DFT results

[HSE06] RhNi3Ag2 [P1, no. 1] (remark: doubtful: the cells may differ in a second way, such as a distortion that only some of them made, so their differences needn't come from the stated change): magnetization M = 0.58 μB per atom
[r2SCAN] IrNi6Cu3Ag2 [Immm]: magnetization M = 0.33 μB per atom
[HSE03] WCoPt2 [I4/mmm], (100) surface, 7.5 Å film: magnetization M = 0.37 μB per atom
[PBEsol] MnPd3Al4 [P4/mmm, no. 123], (110) facet, 6.3 Å film: magnetization M = 0.34 μB per atom